formula; case; theory; remark; harmonic wavenumber [cm-1]
(OH + H)/Si(100)-(2×1) with one pair on every dimer and all pairs oriented alike along the row; loss peak (mostly the O-H stretch of OH bonded to Si) in the infrared difference spectrum (after less before, reacting groups only, field normal to the surface, 20 cm-1 line width) of the step O-H* + HfCl4 → O-HfCl3* + HCl, cell area 1.2 nm²; r2SCAN+rVV10; the product may have lower forms; 3781